formula  system  method  remark  vertical emission energy for radiative hole capture at charge state -1 [eV]  vertical optical transition energy for hole ionization at q = 0 [eV]
baddeleyite-type hafnium(IV) oxide  (In_Hf–V_O) defect complex, O site type: 3 × Hf at mean 2.08 Å, spin polarization 1 μB at q = 0 and 0 μB at q = -1  HSE  one charge is never the lowest (negative U); the host also self-traps holes; such energies were too low in their lab check  1.81  4.80